Calculated properties

clean W(110), surface W atom (bonded to 10 W, and to C and Co of the adsorbate; level with the adsorbate-free surface's top heavy atom) beside reacted CoCp(CO)2 (split into C6H5CoO (on W) and CO (on W)), adsorbed at an areal density of 0.88/nm² / r2SCAN on r2SCAN+rVV10 geometries (remark: other products may be lower) / W Bader charge (ground state): 0.31 e / QTAIM charge of W in the presence of the core hole, including the hole's charge: -0.30 e